Computed values

[DFT-r2SCAN] rhombohedral Pd₃Ca₂Ge (R3̄m, No. 166), (112̄6) slab: work function = 3.22 eV
[r²SCAN+rVV10] BaCaCu (Cmcm), (010) surface: work function = 2.44 eV
[DFT-r2SCAN] rhombohedral SnRh₃Sr₂ (R3̄m, No. 166), (0001) slab: work function = 2.46 eV
[DFT-r2SCAN] YHf3N4 (R-3m), (0001) surface: work function = 3.60 eV
[DFT-r2SCAN] rhombohedral Cr₇Mo (R3̄m, No. 166), (011̄1) slab: work function = 3.90 eV
[DFT-r2SCAN] hexagonal Ga₃Hf₅ (P6₃/mcm, No. 193), (0001) slab: work function = 3.62 eV
[DFT (LDA)] tetragonal ZnIr₄Sc₃ (P4/mmm, No. 123), (110) slab: work function = 4.61 eV
[r²SCAN+rVV10] hexagonal Ti₃Hf (P6/mmm, No. 191), (404̄1) slab: work function = 3.36 eV
[DFT-r2SCAN] hexagonal TiMgN₂ (P6₃/mmc, No. 194), (101̄0) slab: work function = 3.23 eV
[r²SCAN+rVV10] monoclinic MoTaTi (C2/m, No. 12), (010) slab: work function = 4.72 eV
[DFT-r2SCAN] tetragonal Zr₂SiAsPo₂ (P4̄m2, No. 115), (001) slab: work function = 4.26 eV
[DFT-r2SCAN] rhombohedral W₄Nb (R3̄m, No. 166), (101̄0) slab: work function = 4.12 eV
[r²SCAN+rVV10] ThTe (Pm-3m), (211) surface: work function = 2.79 eV
[DFT-r2SCAN] trigonal TiZr₂N₃ (P3̄m1, No. 164), (101̄2) slab: work function = 2.29 eV
[DFT-r2SCAN] tetragonal Cu₂PS₄ (I4̄, No. 82), (100) slab: work function = 5.38 eV
[DFT-r2SCAN] tetragonal CdHo₂Ge₂ (P4/mbm, No. 127), (310) slab: work function = 3.74 eV
[DFT-r2SCAN] orthorhombic Hf₄BN₂ (Cmcm, No. 63), (001) slab: work function = 3.67 eV
[DFT-r2SCAN] La2Au (Pnma), (112) surface: work function = 3.01 eV
[r²SCAN+rVV10] hexagonal CaAs (P6̄2m, No. 189), (303̄4) slab: work function = 3.81 eV
[DFT-r2SCAN] orthorhombic Zn₃Pt₂Y₃ (Cmcm, No. 63), (001) slab: work function = 3.95 eV
[DFT-r2SCAN] rhombohedral V₂NbC₂ (R3̄m, No. 166), (0001) slab: work function = 4.44 eV
[r²SCAN+rVV10] tetragonal ZrB₄ (P4/mbm, No. 127), (221) slab: work function = 4.17 eV
[DFT-r2SCAN] orthorhombic NiCoZr (Imma, No. 74), (013) slab: work function = 3.94 eV
[DFT-r2SCAN] orthorhombic Ni₆Mo₂P₃ (Pmmn, No. 59), (150) slab, nonmagnetic calculation: work function = 4.73 eV